DFT results

## low-density amorphous structure of InGaZnO₄ at 5.53 grams per cubic centimetre, O atom (bonded to 1 In, 1 Ga and 1 Zn; 3.09 Å from the defect) at an O vacancy holding one H (charge +1; as H on metal; the missing O was bonded to 1 In, 1 Ga and 2 Zn; nearest metals Ga at 1.9 Å, Zn at 2.0 Å, In at 2.3 Å, Zn at 2.6 Å and Ga at 3.5 Å)
LAK on r2SCAN geometries results
remark: such values missed their lab check; a learned potential made the glass
C_Q(¹⁷O): 4.57 MHz